Calculated properties

formula, symmetry, system, theory, DOS near E_F (about ±0.4 eV) [states/eV per atom]
HfNiAuAl, P-3m1, "Ta substituting for Hf, 1 in 8", HSE06, 0.321